DFT results

crystal & case & functional & remark & adsorption energy before reaction (negative if bound) [eV] & reaction energy (from the separated reactants to the separated products) [eV] & reaction energy (from the separated reactants to the adsorbed products, before desorption) [eV] & desorption energy of the gaseous product [eV] \\
\hline
mono-H-terminated Si(111), one H per top-layer Si & etch step (*Si)SiI3 + H(g) → *Si• + SiHI3(g) (H• breaking the last Si-Si back bond), 1.15 nm² supercell & rev-vdW-DF2//r2SCAN+rVV10 & not checked against measurements & -0.08 & -0.88 & -1.33 & 0.45 \\